DFT results

formula; space group; case; functional; result
Ga2MoSnTa8; P4_2/mmc, #131; -; DFT-r2SCAN; magnetic moment per atom 0.0 μB/atom
MgTe3; P2_1/m, #11; -; HSEsol; average volume per atom 30 Å^3/atom
In8Si2SnTe19Tl4; C2, #5; -; r2SCAN+rVV10; magnetic moment per atom 0.0 μB/atom
PrSb3S6; P21/m; (100) surface; r2SCAN+rVV10; surface energy per unit area 0.3 J/m²